First-principles data

According to HSE06, Si_C in cubic Ti3AlC (space group Pm-3m, no. 221) (1 in 8) has a density of states within about 0.4 eV of the Fermi level of 0.488 states/eV per atom.